compound & symmetry & case & functional & result \\
\hline
orthorhombic PtSi & - & (100) facet, 8.5 Å film & MACE-MPA-0 (machine-learned potential) & surface energy σ 1.48 J/m2 \\
trigonal SnGe$_4$Si & No. 156 & (11$\bar{2}$0) facet, 6.1 Å film, hydrogen-capped & DFT-PBEsol & film thickness t between the outermost non-hydrogen atom centers 4.326 Å; smallest separation between two non-hydrogen atoms 2.396 Å \\